Computed values

compound; space group; system; functional; result; experimental value
K₇LaIrTa₇O₂₄; P1; -; DFT-r2SCAN; "ρ_calc 7.37 g cm⁻³; energy above the convex hull of competing phases 3 meV per atom; E_coh per atom 6.37 eV per atom"; -
Al₂Cr₃O₁₂; P2₁/c; -; DFT-r2SCAN; "ρ_calc 2.94 g cm⁻³; energy above the convex hull of competing phases -48 meV per atom; E_coh per atom 5.25 eV per atom"; -
Ni₆Ag₃Cd₂In₁₃; P3m1; -; DFT-r2SCAN; "ρ_calc 8.45 g cm⁻³; E_coh per atom 3.04 eV per atom; density of states at the Fermi energy 0.324 per eV per atom"; -
Ba₄BeO₅; P2₁; -; DFT-r2SCAN; "ρ_calc 5.61 g cm⁻³; energy above the convex hull of competing phases 154 meV per atom; E_coh per atom 5.30 eV per atom"; -
MoOsIr₂; P2/m; -; DFT-r2SCAN; "ρ_calc 19.37 g cm⁻³; energy above the convex hull of competing phases 89 meV per atom; E_coh per atom 7.22 eV per atom; density of states at the Fermi energy 0.55 per eV per atom"; -
NbRu₃Ga₄; Im3̄m; -; DFT-r2SCAN; "ρ_calc 9.84 g cm⁻³; energy above the convex hull of competing phases 320 meV per atom; E_coh per atom 4.76 eV per atom; density of states at the Fermi energy 0.82 per eV per atom"; -
CsHf₃ZrN₅; Pm; -; r2SCAN+rVV10; "ρ_calc 7.55 g cm⁻³; energy above the convex hull of competing phases 38 meV per atom; E_coh per atom 6.81 eV per atom; density of states at the Fermi energy 0.11 per eV per atom"; -
Ti₄Au₄C₃; R3̄m; -; DFT-r2SCAN; "ρ_calc 11.24 g cm⁻³; energy above the convex hull of competing phases -5 meV per atom; E_coh per atom 5.70 eV per atom; density of states at the Fermi energy 0.28 per eV per atom"; -
Sc3Ti3C4; C2/m; -; DFT-r2SCAN; "ρ_calc 3.93 g cm⁻³; energy above the convex hull of competing phases 32 meV per atom; E_coh per atom 6.43 eV per atom; density of states at the Fermi energy 0.50 per eV per atom"; -
Ru₈Os₈Si₁₆H; I4mm; no spin; DFT-r2SCAN; "ρ_calc 11.39 g cm⁻³; E_coh per atom 6.25 eV per atom; density of states at the Fermi energy 0.137 per eV per atom"; -
Zr5Ge3; I4/mcm; -; DFT-r2SCAN; "ρ_calc 7.13 g cm⁻³; energy above the convex hull of competing phases 56 meV per atom; E_coh per atom 5.83 eV per atom; density of states at the Fermi energy 0.50 per eV per atom"; Zr5Ge3 (Mn5Si3 type, P63/mcm): density 7.29 g/cm³ (x-ray density)
BaLuYSn2Se; Pmmn; -; r2SCAN+rVV10; "ρ_calc 6.82 g cm⁻³; energy above the convex hull of competing phases 70 meV per atom; E_coh per atom 4.74 eV per atom; density of states at the Fermi energy 0.37 per eV per atom"; -
4H-SiC; P6₃mc; -; DFT-r2SCAN; "ρ_calc 3.22 g cm⁻³; energy above the convex hull of competing phases -299 meV per atom; E_coh per atom 6.44 eV per atom"; "density 3.2 g/cm³ (4-layer polytype, ceramic, sintered, mixed 4H/6H, powder with 1.69 wt% O); SiC (phase not stated): cohesive energy 283 kcal/mol (heat of vaporization)"
ordered Hg₀.₅Zn₀.₅GaAsSe; Pm; -; r2SCAN+rVV10; "ρ_calc 6.20 g cm⁻³; energy above the convex hull of competing phases 30 meV per atom; E_coh per atom 2.98 eV per atom"; -
Sr₅Bi₂Te₂; P2₁; -; r2SCAN+rVV10; "ρ_calc 5.56 g cm⁻³; energy above the convex hull of competing phases 42 meV per atom; E_coh per atom 3.71 eV per atom"; -
Sr₆YPd₁₇; R3m; -; DFT-r2SCAN; "ρ_calc 8.56 g cm⁻³; energy above the convex hull of competing phases 32 meV per atom; E_coh per atom 4.15 eV per atom; density of states at the Fermi energy 0.46 per eV per atom"; -
La₆UN₈; Fm3̄m; -; DFT-r2SCAN; "ρ_calc 6.91 g cm⁻³; E_coh per atom 6.03 eV per atom"; -
NbMo₆S₈; P1; -; DFT-r2SCAN; "ρ_calc 5.47 g cm⁻³; energy above the convex hull of competing phases 35 meV per atom; E_coh per atom 5.08 eV per atom; density of states at the Fermi energy 0.17 per eV per atom"; -
Hf2ZrSn2N2; P63/mmc; -; DFT-r2SCAN; "ρ_calc 10.17 g cm⁻³; energy above the convex hull of competing phases 196 meV per atom; E_coh per atom 6.02 eV per atom; density of states at the Fermi energy 0.39 per eV per atom"; -
Ti₁₀O₉; C2/m; -; DFT-r2SCAN; "ρ_calc 5.17 g cm⁻³; energy above the convex hull of competing phases 96 meV per atom; E_coh per atom 6.39 eV per atom; density of states at the Fermi energy 0.33 per eV per atom"; -
Hf₂MnCd₂; I4/mmm; -; DFT-r2SCAN; "ρ_calc 10.68 g cm⁻³; energy above the convex hull of competing phases 56 meV per atom; E_coh per atom 3.68 eV per atom; density of states at the Fermi energy 0.54 per eV per atom"; -
Ta₃Fe₄AlSb₂; Imm2; -; DFT-r2SCAN; "ρ_calc 11.14 g cm⁻³; energy above the convex hull of competing phases 138 meV per atom; E_coh per atom 5.21 eV per atom"; -
Zr₉N₁₁; Cm; no spin; DFT-r2SCAN; "ρ_calc 5.64 g cm⁻³; E_coh per atom 6.93 eV per atom; density of states at the Fermi energy 0.234 per eV per atom"; -
rutile-type OsO₂; -; -; DFT-r2SCAN; "ρ_calc 11.59 g cm⁻³; energy above the convex hull of competing phases -33 meV per atom; E_coh per atom 5.65 eV per atom; density of states at the Fermi energy 0.35 per eV per atom"; density 11.37 g/cm³ (single crystal), cohesive energy 5.47 eV per atom (heats of formation)
TeSe₄; Cc; -; r2SCAN+D4; "ρ_calc 4.48 g cm⁻³; energy above the convex hull of competing phases 110 meV per atom"; -
Ca(BF₄)₂; P4/nnc; -; DFT-r2SCAN; "ρ_calc 2.36 g cm⁻³; energy above the convex hull of competing phases 10 meV per atom; E_coh per atom 5.41 eV per atom"; -
Ni2V8O15; C2/c; -; DFT-r2SCAN; "ρ_calc 5.19 g cm⁻³; energy above the convex hull of competing phases 24 meV per atom; E_coh per atom 6.00 eV per atom; density of states at the Fermi energy 0.35 per eV per atom"; -
Y₂CrO₆; P4₂/nnm; -; DFT-r2SCAN; "ρ_calc 4.44 g cm⁻³; energy above the convex hull of competing phases 38 meV per atom; E_coh per atom 6.20 eV per atom"; -
BaSrCa₅Bi₂SiO₆; Cmcm; -; DFT-PBEsol; "ρ_calc 4.86 g cm⁻³; energy above the convex hull of competing phases 28 meV per atom"; -
CoZn3; I4/mmm; -; r2SCAN+rVV10; "ρ_calc 8.44 g cm⁻³; energy above the convex hull of competing phases 32 meV per atom; E_coh per atom 2.55 eV per atom; density of states at the Fermi energy 0.13 per eV per atom"; -
ordered Ga₀.₅Al₁.₅Te₃; P1̄; -; DFT-r2SCAN; "ρ_calc 4.35 g cm⁻³; energy above the convex hull of competing phases 4 meV per atom; E_coh per atom 3.24 eV per atom"; -
Ra₂LaSbO₆; Fm3̄m; -; DFT-r2SCAN; "ρ_calc 8.05 g cm⁻³; energy above the convex hull of competing phases -99 meV per atom; E_coh per atom 5.46 eV per atom"; -